Crystal & Space group & Functional & Result \\
\hline
ordered Mg0.5Cd0.5Te & P-4m2 & r²SCAN & electron DOS mass 0.16 mₑ; DOS effective mass m_d* for holes 1.92 mₑ; smallest splitting between the lowest and next conduction bands near the conduction band minimum 1.06 eV; lightest principal electron mass 0.16 mₑ; largest principal value of the conduction-band effective mass tensor 0.18 mₑ; energy of the lowest opposite-spin conduction state above the conduction band minimum 0.00 eV \\
Ga2GeTe & I-42d & r²SCAN, without spin-orbit coupling, at 300 K & electron DOS mass 0.05 mₑ; DOS effective mass m_d* for holes 0.86 mₑ \\
olivine-type Mg2SiS4 & Pnma & r²SCAN & electron DOS mass 0.54 mₑ; DOS effective mass m_d* for holes 1.12 mₑ; smallest splitting between the lowest and next conduction bands near the conduction band minimum 0.56 eV; lightest principal electron mass 0.34 mₑ; largest principal value of the conduction-band effective mass tensor 1.26 mₑ; energy of the lowest opposite-spin conduction state above the conduction band minimum 0.00 eV \\
LiHgAsO4 & I-4 & r²SCAN & electron DOS mass 0.48 mₑ; DOS effective mass m_d* for holes 25.19 mₑ; smallest splitting between the lowest and next conduction bands near the conduction band minimum 4.87 eV; lightest principal electron mass 0.46 mₑ; largest principal value of the conduction-band effective mass tensor 0.51 mₑ; energy of the lowest opposite-spin conduction state above the conduction band minimum 0.00 eV \\
CaPb3Se4 & Cmmm & r²SCAN & electron DOS mass 0.25 mₑ; DOS effective mass m_d* for holes 0.17 mₑ; smallest splitting between the lowest and next conduction bands near the conduction band minimum 0.22 eV; lightest principal electron mass 0.13 mₑ; largest principal value of the conduction-band effective mass tensor 0.57 mₑ; energy of the lowest opposite-spin conduction state above the conduction band minimum 0.00 eV \\
Dy3BiO3 & C2/m & r²SCAN+rVV10 & electron DOS mass 4.13 mₑ; DOS effective mass m_d* for holes 1.24 mₑ; smallest splitting between the lowest and next conduction bands near the conduction band minimum 0.28 eV; lightest principal electron mass 1.14 mₑ; largest principal value of the conduction-band effective mass tensor 4.96 mₑ; energy of the lowest opposite-spin conduction state above the conduction band minimum 0.00 eV \\
Ba3In2O5F2 & I4/mmm & r²SCAN, without spin-orbit coupling, at 300 K & electron DOS mass 0.41 mₑ; DOS effective mass m_d* for holes 2.52 mₑ \\
GaTaO3 & C2/m & a calculation of effective masses (r²SCAN on HSE06's structure, without spin-orbit coupling) & electron DOS mass 1.23 mₑ; DOS effective mass m_d* for holes 7.95 mₑ; mean hole effective mass m_h* 2.50 mₑ; smallest splitting between the lowest and next conduction bands near the conduction band minimum 0.22 eV; lightest principal electron mass 0.71 mₑ; largest principal value of the conduction-band effective mass tensor 1.93 mₑ \\
La2S3 & Pnma & a calculation of effective masses (r²SCAN on HSE06's structure, without spin-orbit coupling) & electron DOS mass 0.50 mₑ; DOS effective mass m_d* for holes 2.21 mₑ; mean hole effective mass m_h* 1.12 mₑ; smallest splitting between the lowest and next conduction bands near the conduction band minimum 0.42 eV; lightest principal electron mass 0.49 mₑ; largest principal value of the conduction-band effective mass tensor 0.52 mₑ \\
double perovskite La2MgSnO6 & - & r²SCAN+rVV10 & electron DOS mass 0.69 mₑ; DOS effective mass m_d* for holes 1.67 mₑ; smallest splitting between the lowest and next conduction bands near the conduction band minimum 0.41 eV; lightest principal electron mass 0.58 mₑ; largest principal value of the conduction-band effective mass tensor 0.86 mₑ; energy of the lowest opposite-spin conduction state above the conduction band minimum 0.00 eV \\
HgGa2Se2 & R-3m & r²SCAN & electron DOS mass 0.15 mₑ; DOS effective mass m_d* for holes 1.04 mₑ; average hole effective mass (r2SCAN) 0.38 mₑ; smallest splitting between the lowest and next conduction bands near the conduction band minimum 1.34 eV; lightest principal electron mass 0.15 mₑ; largest principal value of the conduction-band effective mass tensor 0.16 mₑ \\
BN & P63/mmc & r²SCAN+rVV10, without spin-orbit coupling, at 300 K & electron DOS mass 1.60 mₑ; DOS effective mass m_d* for holes 1.47 mₑ \\
Sc2(CN2)3 & R-3c & r²SCAN & electron DOS mass 8.70 mₑ; DOS effective mass m_d* for holes 13.72 mₑ; smallest splitting between the lowest and next conduction bands near the conduction band minimum 0.00 eV; lightest principal electron mass 1.00 mₑ; largest principal value of the conduction-band effective mass tensor 4.94 mₑ; energy of the lowest opposite-spin conduction state above the conduction band minimum 0.00 eV \\
Cd4ZnS5 & P63mc & r²SCAN & electron DOS mass 0.18 mₑ; DOS effective mass m_d* for holes 1.94 mₑ; smallest splitting between the lowest and next conduction bands near the conduction band minimum 0.24 eV; lightest principal electron mass 0.17 mₑ; largest principal value of the conduction-band effective mass tensor 0.18 mₑ; energy of the lowest opposite-spin conduction state above the conduction band minimum 0.00 eV \\
MgZrO3 & R-3 & r²SCAN+rVV10 & electron DOS mass 13.52 mₑ; DOS effective mass m_d* for holes 15.92 mₑ; smallest splitting between the lowest and next conduction bands near the conduction band minimum 0.23 eV; lightest principal electron mass 2.82 mₑ; largest principal value of the conduction-band effective mass tensor 8.61 mₑ; energy of the lowest opposite-spin conduction state above the conduction band minimum 0.00 eV \\
MgGa2SiN4 & I-42m & r²SCAN & electron DOS mass 0.27 mₑ; DOS effective mass m_d* for holes 1.90 mₑ; smallest splitting between the lowest and next conduction bands near the conduction band minimum 0.70 eV; lightest principal electron mass 0.26 mₑ; largest principal value of the conduction-band effective mass tensor 0.30 mₑ; energy of the lowest opposite-spin conduction state above the conduction band minimum 0.00 eV \\
LiTbS2 & R-3m & r²SCAN & electron DOS mass 1.14 mₑ; DOS effective mass m_d* for holes 2.20 mₑ; smallest splitting between the lowest and next conduction bands near the conduction band minimum 3.04 eV; lightest principal electron mass 0.43 mₑ; largest principal value of the conduction-band effective mass tensor 0.51 mₑ; energy of the lowest opposite-spin conduction state above the conduction band minimum 0.00 eV \\
SrSmAlO4 & I4mm & r²SCAN+rVV10 & electron DOS mass 0.55 mₑ; DOS effective mass m_d* for holes 3.38 mₑ; smallest splitting between the lowest and next conduction bands near the conduction band minimum 1.66 eV; lightest principal electron mass 0.49 mₑ; largest principal value of the conduction-band effective mass tensor 0.71 mₑ; energy of the lowest opposite-spin conduction state above the conduction band minimum 0.00 eV \\
Mg2SnGeN4 & Pc & a calculation of effective masses (r²SCAN on HSE06's structure, without spin-orbit coupling) & electron DOS mass 0.23 mₑ; DOS effective mass m_d* for holes 1.65 mₑ; mean hole effective mass m_h* 1.12 mₑ; smallest splitting between the lowest and next conduction bands near the conduction band minimum 2.30 eV; lightest principal electron mass 0.23 mₑ; largest principal value of the conduction-band effective mass tensor 0.25 mₑ \\
Li4Hf3S8 & R-3m & r²SCAN+rVV10 & electron DOS mass 1.38 mₑ; DOS effective mass m_d* for holes 1.86 mₑ; smallest splitting between the lowest and next conduction bands near the conduction band minimum 0.00 eV; lightest principal electron mass 0.54 mₑ; largest principal value of the conduction-band effective mass tensor 1.59 mₑ; energy of the lowest opposite-spin conduction state above the conduction band minimum 0.00 eV \\
ordered Mg0.5Zn0.5S & P-4m2 & r²SCAN & electron DOS mass 0.24 mₑ; DOS effective mass m_d* for holes 3.32 mₑ; smallest splitting between the lowest and next conduction bands near the conduction band minimum 0.66 eV; lightest principal electron mass 0.24 mₑ; largest principal value of the conduction-band effective mass tensor 0.26 mₑ; energy of the lowest opposite-spin conduction state above the conduction band minimum 0.00 eV \\
Cu3Ta7O19 & P63/m & r²SCAN & electron DOS mass 1.81 mₑ; DOS effective mass m_d* for holes 4.67 mₑ; smallest splitting between the lowest and next conduction bands near the conduction band minimum 0.23 eV; lightest principal electron mass 0.47 mₑ; largest principal value of the conduction-band effective mass tensor 1.08 mₑ; energy of the lowest opposite-spin conduction state above the conduction band minimum 0.00 eV \\
LiCaP & Pnma & r²SCAN & electron DOS mass 0.94 mₑ; DOS effective mass m_d* for holes 0.56 mₑ; average hole effective mass (r2SCAN) 0.50 mₑ; smallest splitting between the lowest and next conduction bands near the conduction band minimum 0.00 eV; lightest principal electron mass 0.26 mₑ; largest principal value of the conduction-band effective mass tensor 1.39 mₑ \\
AgZn2InTe4 & I-42m & r²SCAN+rVV10, without spin-orbit coupling, at 300 K & electron DOS mass 0.10 mₑ; DOS effective mass m_d* for holes 1.08 mₑ \\
HgTl2O & R3m & r²SCAN & electron DOS mass 0.56 mₑ; DOS effective mass m_d* for holes 4.92 mₑ; average hole effective mass (r2SCAN) 0.38 mₑ; smallest splitting between the lowest and next conduction bands near the conduction band minimum 0.74 eV; lightest principal electron mass 0.14 mₑ; largest principal value of the conduction-band effective mass tensor 0.40 mₑ \\
Sr3Ga3N5 & P-1 & r²SCAN+rVV10, without spin-orbit coupling, at 300 K & electron DOS mass 0.23 mₑ; DOS effective mass m_d* for holes 2.22 mₑ \\
ZnAl2O4 spinel & Fd-3m & r²SCAN & electron DOS mass 0.37 mₑ; DOS effective mass m_d* for holes 7.86 mₑ; smallest splitting between the lowest and next conduction bands near the conduction band minimum 3.29 eV; lightest principal electron mass 0.38 mₑ; largest principal value of the conduction-band effective mass tensor 0.38 mₑ; energy of the lowest opposite-spin conduction state above the conduction band minimum 0.00 eV \\
BiIn8Ga16Al7O48 & C2 & r²SCAN, without spin-orbit coupling, at 300 K & electron DOS mass 0.38 mₑ; DOS effective mass m_d* for holes 7.51 mₑ \\
ScGaO3 & C2/m & r²SCAN, without spin-orbit coupling, at 300 K & electron DOS mass 0.48 mₑ; DOS effective mass m_d* for holes 5.62 mₑ \\
alpha-PbO2-type GeO2 & - & r²SCAN, without spin-orbit coupling, at 300 K & electron DOS mass 0.25 mₑ; DOS effective mass m_d* for holes 4.84 mₑ \\
TlScS2 & P63/mmc & r²SCAN & electron DOS mass 4.19 mₑ; DOS effective mass m_d* for holes 0.48 mₑ; smallest splitting between the lowest and next conduction bands near the conduction band minimum 0.00 eV; lightest principal electron mass 0.98 mₑ; largest principal value of the conduction-band effective mass tensor 1.67 mₑ; energy of the lowest opposite-spin conduction state above the conduction band minimum 0.00 eV \\
Sr3In2O6 & I4/mmm & r²SCAN & electron DOS mass 0.36 mₑ; DOS effective mass m_d* for holes 2.01 mₑ; smallest splitting between the lowest and next conduction bands near the conduction band minimum 1.95 eV; lightest principal electron mass 0.29 mₑ; largest principal value of the conduction-band effective mass tensor 0.67 mₑ; energy of the lowest opposite-spin conduction state above the conduction band minimum 0.00 eV \\